Calculations on Zn2SeS in P-4m2 (no spin) with DFT (r2SCAN) yield a formation energy of -0.9 eV per atom. With DFT (r2SCAN), we obtain for intermetallic ScRhAl(010) in Pnma, #62 an electron work function of 4.0 eV. Calculations on AlAsO₃ in Pnma, #62 with DFT (r2SCAN) yield a compression modulus of 168 GPa. With a hydrogen-like model (on r²SCAN's band mass), we obtain for the point defect Hᵢ in wurtzite-stannite Cu₂HgGeS₄ in Pmn2₁, #31 (remark: a hydrogen-like estimate) a donor ionization energy of 0.01 eV and an energy separation between the deepest defect level and the nearest band edge of 0.01 eV.